DFT results

Calculations on NbAu2 in P6/mmm (+3% biaxial strain in the (0001) plane, other dimensions held) with GGA-PBEsol (remark: doubtful) yield a mean Fermi velocity of 5.317 10⁵ m/s.

Calculations on orthorhombic PbSiC<sub>2</sub> in Pmm2, #25 with LAK (remark: doubtful) yield a mean Fermi velocity of 7.215 10⁵ m/s.

Calculations on CaZn in Cmcm (+3.6% shear strain between [100] and [010]) with r²SCAN (remark: doubtful) yield a mean Fermi velocity of 4.946 10⁵ m/s.

With TM, we obtain for tetragonal lanthanum bismuthide in P4/mmm, #123 (at a pressure of 1.5 GPa) (remark: doubtful) a mean Fermi velocity of 3.629 10⁵ m/s.

Calculations on NbPt3 in I4/mmm (+1.2% biaxial strain in the (001) plane) with AM05 yield a mean Fermi velocity of 4.405 10⁵ m/s.

Calculations on tetragonal Ni<sub>2</sub>CuGa in P4/mmm, #123 with WC (remark: doubtful) yield a mean Fermi velocity of 3.803 10⁵ m/s.

With DFT-LDA, we obtain for hexagonal InBi<sub>2</sub> in P6/mmm, #191 (+0.8% strain applied along the [1-100] axis) (remark: doubtful) a mean Fermi velocity of 10.20 10⁵ m/s.

Calculations on tetragonal ZrMoN<sub>2</sub> in P4/mmm, #123 with AM05 (remark: doubtful) yield a mean Fermi velocity of 5.055 10⁵ m/s.